Calculated properties

Sr4Mn4Sn3Ge (I4mm); PBEsol (remark: not the ground state; doubtful: the cell and its end members may not have kept one structure); energy of mixing from SrMnSn and SrMnGe in the P4/nmm structure 14.58 meV/atom